DFT results

ωB97X-D3(BJ) run on gaseous Sc(NH2)3, name: triamidoscandium finished: ZPVE = 1.982 eV
ωB97X-D3(BJ) run on gaseous Se(SH)⁺, triplet, cation of: (sulfanyl)selenium (remark: a ground state's spin is unsure) finished: ZPVE = 0.244 eV
ωB97X-D3(BJ) run on gaseous H2CS⁻, doublet, anion of: thioformaldehyde finished: ZPVE = 0.610 eV
ωB97X-D3(BJ) run on gaseous GeH2(NHMe2)⁻, doublet, in loosely held pieces, anion of: (dimethylamine)dihydridogermanium finished: ZPVE = 2.843 eV
ωB97X-D3(BJ) run on gaseous Rh(NH2)3⁺, doublet, cation of: triamidorhodium finished: ZPVE = 2.149 eV
ωB97X-D3(BJ) run on gaseous InH, name: indium monohydride finished: ZPVE = 0.093 eV, harmonic vibrational frequency = 1502 cm-1
ωB97X-D3(BJ) run on gaseous Pt(MeCp)Me2, name: dimethyl(methylcyclopentadienyl)platinum finished: ZPVE = 5.036 eV
ωB97X-D3(BJ) run on gaseous NSi2H6⁻, singlet, anion of: disilylaminyl radical finished: ZPVE = 1.447 eV
ωB97X-D3(BJ) run on gaseous Rh(NMe2)⁺, quartet, cation of: (dimethylamido)rhodium (remark: a ground state's spin is unsure) finished: ZPVE = 2.194 eV
ωB97X-D3(BJ) run on gaseous SnH(OMe)⁺, doublet, cation of: hydrido(methoxo)tin finished: ZPVE = 1.266 eV, lowest harmonic vibrational wavenumber = 51 cm-1, highest harmonic frequency ω_max = 3181 cm-1
ωB97X-D3(BJ) run on gaseous SbFCl⁺, singlet, cation of: chlorofluoroantimony finished: ZPVE = 0.086 eV
ωB97X-D3(BJ) run on gaseous GeH2(NMe2)2⁺, doublet, cation of: bis(dimethylamino)germane finished: ZPVE = 4.906 eV